DFT results

silicon, defect pair of a Se substitutional and a Ni interstitial defect, net spin 1 μB at charge +1 and 0 μB at charge 0; HISS (remark: such barriers missed their lab check, and real ones can be far lower); Marcus capture barrier (electron capture at charge +1) 0.31 eV